DFT results

hexagonal InNbS₂ (P-6m2) by r2SCAN -> average volume per atom 20.8 A^3/atom
orthorhombic CoOCl₂ (Immm) by r2SCAN+U+rVV10 -> magnetic moment per atom 0.91 μ_B/atom
orthorhombic BaSrZn₅ (Pnma) by r2SCAN -> unsigned quadrupole coupling constant (QCC) of Sr 15.8 MHz, frequency of the uppermost Sr NQR line 2.56 MHz
monoclinic V₂W₃Mo₂ (C2/m) by r2SCAN -> L* (CIELAB colour) 80, a* (CIELAB colour) 2, CIELAB b* 0.00, chroma C* 2
tetragonal Sr₂Ag₃Al₄Sn (P-4m2) by r2SCAN -> imaginary part of the dielectric constant due to interband transitions at 3 eV 12, imaginary part of the dielectric constant due to interband transitions at 5 eV 4.6
tetragonal Ta₅W₃ (P4/mmm) by r2SCAN -> spectral reflectance R(λ) at 450 nm 50 %, spectral reflectance R(λ) at 550 nm 52 %, spectral reflectance R(λ) at 633 nm 52 %, spectral reflectance R(λ) at 650 nm 52 %
tetragonal La₄YSe₅ (I4/m) by r2SCAN+rVV10 -> abs. cross section per particle volume (small sphere in water, 400–700 nm) 38 μm²/μm³, abs. cross section per particle volume (small sphere in water, 700–1350 nm) 16 μm²/μm³
monoclinic NaBa₂YTe₄ (P2/m) by r2SCAN shifted to the HSE06 gap with spin–orbit coupling -> n at 589 nm along the indicatrix axis 38° from the crystallographic c axis 2.83, refractive index along the b axis at 589 nm 2.88, 589 nm refractive index along an indicatrix axis inclined at 19° to a 3.04
tetragonal CsNa₂SbS₄ (I-42m) by r2SCAN+rVV10 -> distance to the convex hull 3 meV/atom, cohesive energy per atom 3.27 eV atom⁻¹, crystallographic density Dx 3.04 g/cm^3, formation energy with SOC -1.002 eV atom⁻¹
monoclinic UNp₅S₆ (C2/m) by r2SCAN -> NN Np–S separation 2.81 Å, NN U–S separation 2.82 Å
hexagonal Zr₃Ni₂PtAl₃ (P-62m) by r2SCAN -> unsigned quadrupole coupling constant (QCC) of Ni 9.33 MHz, frequency of the uppermost Ni NQR line 4.67 MHz, principal component of the electric field gradient at the aluminum site -0.58 ×10²¹ V/m², EFG asymmetry parameter η at the Al site 0.51, unsigned quadrupole coupling constant (QCC) of Al 2.04 MHz, frequency of the uppermost Al NQR line 0.585 MHz
MoCrB2 (I-4m2) by r2SCAN -> magnetic moment per atom 0.00 μ_B/atom
tetragonal K₄TlBr₅ (I4/m) by r2SCAN+rVV10 -> principal component of the electric field gradient at the potassium site -0.122 ×10²¹ V/m², EFG asymmetry parameter η at the K site 0.39, unsigned quadrupole coupling constant (QCC) of K 0.178 MHz, frequency of the uppermost K NQR line 0.091 MHz, principal component of the electric field gradient at the thallium site -2.15 ×10²¹ V/m², EFG asymmetry parameter η at the Tl site 0.00
Ni3Zn3Ga (R-3m) by r2SCAN -> compression modulus 145 GPa
Ba6SeS3Cl2 (C2/m) by r2SCAN+rVV10 -> average volume per atom 32.6 A^3/atom
orthorhombic CHCuN₇ (P2₁2₁2₁) by r2SCAN+rVV10 -> occupation n_3d per Cu atom 9.3, occupied Cu 3d band center relative to the valence band maximum -2.37 eV, occupation n_2p per C atom 2.6, occupied C 2p band center relative to the valence band maximum -6.43 eV, occupation n_2p per N atom 3.3, occupied N 2p band center relative to the valence band maximum -5.13 eV
hexagonal Mg₃AgAu₅ (P6₃/mcm) by r2SCAN -> principal component of the electric field gradient at the magnesium site 0.89 ×10²¹ V/m², EFG asymmetry parameter η at the Mg site 0.14, unsigned quadrupole coupling constant (QCC) of Mg 4.29 MHz, frequency of the uppermost Mg NQR line 1.28 MHz, principal component of the electric field gradient at the silver site -3.74 ×10²¹ V/m², EFG asymmetry parameter η at the Ag site 0.00
orthorhombic Ba₂VSe₃F₂ (Pnma) by r2SCAN -> elastic constant C11 70.4 GPa, elastic constant C12 35.4 GPa, elastic constant C13 20.0 GPa, elastic constant C22 71.5 GPa, elastic constant C23 35.0 GPa, elastic constant C33 57.3 GPa
triclinic C₈H₁₈MnN₁₆O₆ (P-1) by r2SCAN+rVV10 -> shear modulus μ 11.0 GPa, Young's modulus E 28.9 GPa, lateral contraction ratio ν 0.31, crystallographic density Dx 1.79 g/cm^3, bulk modulus B 19.2 GPa, AU 6.6
rhombohedral Cs₂KNp₃S₈ (R3m) by r2SCAN+rVV10 -> mh (∥ ab) 3.9 mₑ, c-axis hole mass mh,c 4.7 mₑ
rhombohedral Cs₃Y₃HfS₈ (R-3m) by HSE06 -> calculated Eg (direct) 2.80 eV, calculated Eg^SOC 2.75 eV, calculated lowest direct bandgap including spin-orbit interaction 2.75 eV
tetragonal Ce₂WN₄ (I4/mmm) by r2SCAN -> Drude plasma frequency 1.59 eV, rms Fermi velocity ⟨v_F²⟩^(1/2) 1.45 ×10⁵ m/s, product of resistivity and mean free path 40.5 ×10⁻¹⁶ Ω m², minimum plasma frequency 1.53 eV, largest intraband plasma frequency 1.70 eV, ρλ product along the best axis 36.4 ×10⁻¹⁶ Ω m²
monoclinic Y₆Pt₂C (P2₁/c) by r2SCAN -> compression modulus 66 GPa
tetragonal neodymium oxytelluride (Nd₂O₂Te) (I4/mmm) by r2SCAN -> average electron effective mass 3.30 mₑ